Calculated properties

Within HSE06+D3, rhombohedral S (pressure: 8 GPa) is found to have a calculated electronic band gap of 2.65 eV. In the lab, S (orthorhombic, Fddd) at ambient pressure shows a band gap of 2.6 eV.